{"compound": "pristine GaAs(110)", "system": "Mo atom (in ClMoO2; bonded to 2 O and Cl, and to As of the surface) of the adsorbed product of the step MoO2Cl2 → MoO2Cl* + Cl*, at a coverage of 0.74/nm²", "method": "r2SCAN+rVV10", "remark": "the product may have lower forms", "interatomic distance between bonded Mo and O atoms [Å]": 1.73, "interatomic distance between bonded Mo and Cl atoms [Å]": 2.23, "Mo–As(surf) bond length [Å]": 2.46, "height above the topmost non-hydrogen atom of the adsorbate-free surface [Å]": 1.2}